Within PBEsol, Re at the Σ5 (310)[001] symmetric tilt grain boundary in fcc Cu (one solute atom per 0.81 nm²) (remark: only its sign in r2SCAN was checked against measurements) is found to have a Rice-Wang ΔW_sep per solute, no solute migration to a better surface site after cleavage (< 0 embrittling) of 1.54 eV.

Within rev-vdW-DF2//r²SCAN+rVV10, the reaction Zn* + 2 F* + Si(CH3)3(OCH3)(g) → ZnF(OCH3)(g) + SiF(CH3)3(g) at the added Zn atom (originally bonded to 5 F) on ZnF2(110) with one added ZnF2 unit (1.65 nm² cell) (remark: r2SCAN+rVV10 missed its lab check on which materials etch) is found to have an overall reaction energy per removed atom of 1.61 eV.

Within ωB97M-V/SMD//B3LYP-D4, the second transition state in the aqueous cleavage of the Si-O bond of SiF3-OSiH3 (a cluster model of SiO2) by OH⁻ (2 further explicit waters, etchant at 1 mol/L, associative path; at this point: Si-O forms) is found to have a Wiberg bond order (WBO) of the silicon–oxygen bond to the leaving group of 0.63, a q_IAO(central Si) of 1.96 e, an IAO partial charge of the leaving oxygen atom of -1.03 e and a Si-O Wiberg bond order (forming bond) of 0.14.

Within HSE06, a Rh_B center in zinc blende BP is found to have a shortest Rh–P separation, defect charge 0 of 2.13 Å, a Rh dopant offset from the lattice site at q = 0 of 0.32 Å, a shortest Rh–P separation, defect charge -1 of 2.15 Å and a Rh dopant offset from the lattice site at q = -1 of 0.30 Å.

cation-codoped polar orthorhombic HfO2 containing Al (12.5% of cation sites) and Mo (6.25% of cation sites) (fully relaxed, one Hf26Al4Mo2O64 special quasirandom structure (SQS), single-domain, x_1 along the long axis and x_3 along P, with P referenced to fluorite) was studied in r²SCAN+rVV10 (remark: not checked against measurements), where its stiffness matrix element C44 equals 76 GPa, its stiffness matrix element C55 equals 50 GPa and its stiffness matrix element C66 equals 94 GPa.

Within r²SCAN with half a core hole, the O atom (of those within 4 Å) whose 1s level changes most at an O vacancy (charge 0) in non-crystalline In–Ga–Zn oxide with [In]:[Ga]:[Zn] = 2:3:1 (remark: such values missed their lab check; a learned potential made the glass; some sites may ionize in a larger cell; some sites include a lasting rearrangement of the glass) is found to have a ⟨E_onset⟩ of the O K edge (mean of 32 sites, σ_abs = 0.25 Mb, broadening 1 eV, aligned to exp. ZnO peak) of 531.68 eV, a min E_onset of the O K edge (32 sites, σ_abs = 0.25 Mb, broadening 1 eV, aligned to exp. ZnO peak) of 530.29 eV, an O K-edge onset (σ = 0.25 Mb, 1 eV broadening, calibrated to expt. ZnO peak, max. of 32 sites) of 533.30 eV, a 1σ(E_onset) for O K-edge absorption over 32 sites of 0.70 eV, a mean O K-edge absorption threshold energy over the 6 sites coordinated to 2 In and 1 Ga (defined at 0.25 Mb, 1 eV broadening, energy axis calibrated on the measured ZnO peak) of 531.33 eV and a mean O K-edge absorption onset over the 3 sites bonded to 2 In, 1 Ga and 1 Zn (cross-section threshold 0.25 Mb, 1 eV broadening, calibrated to the measured ZnO peak) of 532.08 eV.

gaseous Si(NEtMe)(OMe)2 (name: (ethylmethylamido)dimethoxosilicon) was studied in G0W0@ωB97X-D3(BJ)//ωB97X-D3(BJ) (remark: not checked against measurements), where its ionization energy of occupied level 19, counted from the highest, degenerate levels grouped equals 16.5 eV, its ionization energy of occupied level 20, counted from the highest, degenerate levels grouped equals 17.6 eV, its ionization energy of occupied level 21, counted from the highest, degenerate levels grouped equals 19.8 eV, its ionization energy of occupied level 22, counted from the highest, degenerate levels grouped equals 21.8 eV, its ionization energy of occupied level 23, counted from the highest, degenerate levels grouped equals 22.5 eV and its ionization energy of occupied level 24, counted from the highest, degenerate levels grouped equals 24.0 eV.

Within HSE06-D3(BJ)//r²SCAN+rVV10, the etch step (*Ge)(*GeH)GeF2 + HF(g) + H2O(g) → (*GeH)GeF3 + *GeH + H2O(g) (HF breaking the Ge-Ge back bond, with H2O as the proton's relay; once the site has reacted with 1 HF) on hydrogen-terminated germanium (110) with one Ge-H bond per top-layer atom (1.36 nm² surface cell) (remark: r2SCAN+rVV10 missed its lab check on barriers; a higher saddle may lie on the way; other bonds change too) is found to have a reaction barrier measured from the adsorbed initial state of 4.30 eV, a saddle-point energy relative to the separated-reactant asymptote of 3.36 eV and a reverse barrier from the adsorbed products of 2.78 eV.

Within LAK on r²SCAN geometries, an In atom (bonded to 5 O; to 6 O without the defect; 2.23 Å from the defect) at an O vacancy (charge +2; the missing O was bonded to 2 In and 2 Zn; nearest metals Zn at 1.7 Å, In at 2.2 Å, In at 2.3 Å, Zn at 2.9 Å and Zn at 3.2 Å) in amorphous In-Zn oxide (In:Zn = 1:2) (remark: such values missed their lab check, which had only other elements; a learned potential made the glass) is found to have a C_Q(¹¹⁵In) of 216 MHz.

Within r²SCAN molecular dynamics, one impact of a neutral 50 eV Ar atom on pristine tungsten (110) surface (75° off normal, 0 K slab, initial line of flight 1.79 and 1.24 Å from two W atoms of the top layer, depth z positive into the slab from the outermost host atom) (remark: one trajectory, not a mean) is found to have a change in potential energy ΔU at t = 207.4 fs of 0.22 eV.

An F atom (bonded to Si; F-Si 1.58 Å) of intact adsorbed SiF4 on pristine (-111) facet of m-ZrO2 (at a coverage of 0.75/nm²) was studied in HSE06 ΔSCF on r²SCAN+rVV10 geometries (remark: its lab check passed, but had no case like this; at best metastable, as a reacted form is lower), where its BE(F 1s) relative to E_vac of the surface prior to adsorption (single-line experimental calibration) equals 691.37 eV.

Ti(CH3)Cl3 + SiH3N(CH3)2 → Ti(N(CH3)2)(CH3)Cl2 + SiH3Cl (ligand exchange, gas phase) was studied in transition-state theory with Eckart tunneling on ωB97M-V//ωB97X-D3(BJ) (remark: not checked against measurements), where its log10 of the high-pressure-limit rate constant (cm³ molecule⁻¹ s⁻¹) at 100 °C equals -21.2, its log10 of the high-pressure-limit rate constant (cm³ molecule⁻¹ s⁻¹) at 200 °C equals -20.1, its log10 of the high-pressure-limit rate constant (cm³ molecule⁻¹ s⁻¹) at 300 °C equals -19.4 and its log10 of the high-pressure-limit rate constant (cm³ molecule⁻¹ s⁻¹) at 400 °C equals -18.8.